Ti5Si3-on-Ti5Si3(0001) thermal ALD (Si/Ti-terminated starting surface, Ti(C6H6)2 pulse then Si2H6 pulse), doses: 10 Pa for 2 s then 100 Pa for 10 s, with 5 s purges; a mean-field microkinetic model on RPBE//rev-vdW-DF2 (worse than guessing on published processes) (remark: this model missed its lab check; growth from the precursor alone may be false; the model has no sink for the precursor's carbon, so any that stays limits growth; no growth of Ti5Si3, with solid SiC favoured; that may be false, as this functional puts deposition too far uphill); net Si growth per cycle (400 °C) 0.00 atoms/nm²; net Ti growth per cycle (400 °C) 0.00 atoms/nm²
a Si dangling bond (backed by three Si) with added F near the interface of SiO2 on Si0.75Ge0.25(001) strained to Si, 0.8 Å into the Si0.75Ge0.25 from interface 2; HISS (remark: one site in one model; the site was built around H, so may be tight; a lower structure may be missing; not checked against measurements); binding energy (positive if bound) relative to a free F atom (charge 0 before and after) 5.62 eV; binding energy (positive if bound) relative to a free F atom (Fermi level at the VBM of Si0.75Ge0.25) 5.62 eV; binding energy (positive if bound) relative to a free F atom (Fermi level at mid-gap of Si0.75Ge0.25) 5.62 eV; binding energy (positive if bound) relative to a free F atom (Fermi level at the CBM of Si0.75Ge0.25) 5.44 eV